Calculated properties

PBE run on Ga2AlNAs2 (100) surface (Imm2, No. 44), 5.6 Å thick film finished: work function = 4.59 eV
PBE+D3 run on CaFCl (P63/mmc), neutral Ca vacancy, 24-atom cell, from the pure elements finished: formation energy E_f = 11.36 eV
HSE06@PBE run on Cd2SSe (Pmn21) finished: calculated minimum direct band gap = 1.754 eV
LDA run on Fe2TeSO8F2 (C2, No. 5) (remark: not the ground state) finished: net magnetic moment μ = 0.71 μB per atom
LDA run on Al2SeS, two-dimensional crystal finished: VBM depth below vacuum = 6.02 eV
PBE run on W2Re (Fmmm), (001) surface, 19.9 Å film finished: calculated bandgap = 0.00 eV
PBEsol run on MgCdS2 (11-20) surface (R3m, No. 160), 6.1 Å thick film finished: surface formation energy = 0.56 J/m^2
PBEsol run on β-W-type Nb3In, neutral In on the Nb site (In_Nb), supercell of 32 atoms finished: mean outward displacement of first-shell atoms from the defect site = 0.051 angstrom, maximum host-atom displacement = 0.156 angstrom
MACE-MPA-0 (machine-learned potential) run on Ce2Cu3Zn (Cm, No. 8) (remark: without LO-TO splitting) finished: highest phonon wavenumber at q = 0 (without LO–TO splitting) = 168 1/cm
PBE run on MoIr3 (111) surface (Pm-3m, No. 221), 11.1 Å thick film (remark: doubtful: it includes the strain energy of another functional's geometry) finished: surface formation energy = 2.26 J/m^2
PBEsol run on cubic niobium(IV) carbide finished: heat of formation = -0.65 eV/atom [measured: formation enthalpy -139.8 kJ/mol (NaCl type)]
PBEsol run on Ge5Si3 (P3m1), P substituting for Si (site 3 of 3), 1 in 12 (remark: doubtful: it includes the strain energy of another functional's geometry) finished: substitutional energy = 0.35 eV
PBE run on baddeleyite-type titania (100) surface (P21/c, No. 14), 4.7 Å thick film (remark: doubtful: it includes the strain energy of another functional's geometry) finished: surface formation energy = 0.90 J/m^2 [measured: TiO2 (rutile, P42/mnm): mean surface energy 2.2 J/m² (surface enthalpy)]
LAK run on YInAl10N12 (P-1) finished: V/N = 9.3 Å³ per atom
HSE06@PBE run on NaCl-type potassium iodide finished: calculated bandgap = 4.74 eV [measured: band gap 6.0 eV (rocksalt)]
WC run on zinc-blende indium(III) phosphide (F-43m, No. 216) finished: longitudinal sound speed in the polycrystalline material = 4.821 km s⁻¹, S-wave velocity of the polycrystalline material = 2.606 km s⁻¹, Debye temperature from elastic constants = 292.7 K [measured: longitudinal speed of sound 4.99 km/s, transverse speed of sound 3.1 km/s, Debye temperature 321 K (zincblende, 300 K)]
HSE06 run on WMoO6 (P4mm, No. 99), substitutional Ta impurity at the W site (Ta_W), 1 out of 4 finished: calculated largest spacing between adjacent energy levels near the Fermi level = 0.937 eV, calculated E_gap (HOMO-LUMO) = 0.000 eV, cell spin magnetic moment = 1 Bohr magnetons, maximum local spin moment = 0.102 Bohr magnetons
r2SCAN run on W2MoCrC4 (Pmm2, No. 25), substitutional Re impurity at the W site (Re_W) (site 1 of 2), with 12.5% rhenium finished: unit cell dimension a = 2.876 angstrom, unit-cell edge length b = 5.563 angstrom, length of lattice vector c = 4.960 angstrom, average bond length at the dopant site (6 nearest neighbors) = 2.181 angstrom, relative change in volume per atom = -0.364 %
LDA run on Al2PAs (R-3m, No. 166), neutral vacancy on the Al sublattice (V_Al), supercell of 52 atoms finished: D(E) averaged from about 0.4 eV below to about 0.4 eV above E_F = 0.368 states/eV per atom
PBE run on CrCo (P4/mmm) finished: D(E) averaged from about 0.2 eV below to about 0.2 eV above E_F = 0.775 states/eV per atom, Fermi velocity averaged over the Fermi surface = 4.108 10⁵ m/s
SCAN run on NaLiSb2Se4 (010) surface (Cm, No. 8), 8.6 Å thick film finished: electron affinity (EA) = 4.58 eV
r2SCAN+D4 run on InAlS3 (R32) finished: electron effective mass = 0.17 mₑ
LDA run on NiFe, thin film exposing the (110) face, approximately 9 Å thick, {100} in cubic notation, with copper replacing the outermost iron finished: net magnetic moment μ = 1.06 μB per atom
PBE run on wurtzite gallium(III) arsenide (10-10) surface (P63mc, No. 186), 10.4 Å thick film (remark: doubtful: it includes the strain energy of another functional's geometry) finished: surface formation energy = 0.48 J/m^2 [measured: GaAs (zinc-blende, F-43m): surface energy 0.86 J/m² ((110) face)]
TPSS run on β-trilithium antimonide (110) surface, 18.5 Å thick film (remark: doubtful: it includes the strain energy of another functional's geometry) finished: surface formation energy = 0.58 J/m^2
PBEsol run on ZrTiN2 (R-3m), W substituting for Zr, 25% W finished: unit cell dimension a = 3.078 angstrom, length of lattice vector c = 30.19 angstrom, average bond length at the dopant site (6 nearest neighbors) = 2.158 angstrom, relative change in volume per atom = -2.356 %
PET-OMat-S (machine-learned potential) run on TaRuNiAl (110) surface (P4mm, No. 99), 6.3 Å thick film finished: surface formation energy = 1.91 J/m^2
PET-MAD-S 1.6+D3(BJ) (machine-learned potential) run on In4GaAs2Sb3 (Cm), Al substituting for In (site 3 of 4), 1 in 12 finished: substitutional energy = -0.16 eV
PET-OMat-S (machine-learned potential) run on Cd2HgS3 (I-4m2), neutral Hg interstitial, under +1% of biaxial strain in the (001) plane, 30-atom cell, from the pure elements finished: formation energy E_f = 2.19 eV
r2SCAN run on half-Heusler ZrCoSb (F-43m), (110) surface, 4.3 Å film finished: mean nearest-neighbour distance = 2.393 angstrom, geometric slab thickness excluding atomic radii = 2.515 angstrom, minimum interatomic distance = 2.278 angstrom
PBE run on TaMoSSe3 (P3m1), Cl substituting for Se (site 1 of 3), under +1% of biaxial strain in the (0001) plane, 16.7% Cl finished: D(E) averaged from about 0.4 eV below to about 0.4 eV above E_F = 0.190 states/eV per atom
PBEsol run on YN (yttrium mononitride), thin film exposing the (001) face, thickness of about 15 Å, with substitution of the outermost Y by Ti (remark: doubtful) finished: work function = 3.55 eV